Computed values

MnZn₂WO₆ in R3, rhombohedral, Bi substituting for Mn, 1 in 4
functional: DFT (PBEsol)
remark: not the ground state
ΔE_sub: 2.08 eV

Mg₃Pt₄Zn in C2/m, monoclinic, In substituting for Zn, 1 in 4
functional: r2SCAN meta-GGA
ΔE_sub: 0.11 eV